Simulation summary

Zr₃Nb₂MoN₆ (P6̄m2, no. 187) by r2SCAN+SOC → formation energy -1.37 eV/atom
Pt₃NiO₈ (R3̄m, no. 166), two-dimensional crystal, 1-layer-thick film by r2SCAN+rVV10 → cleavage energy 0.41 J/m2